DFT results

Q: What does HSE give for CuCsAs [No. 12]?
A: The electronic density of states near the Fermi level (within about 0.4 eV) is 0.367 states/eV per atom.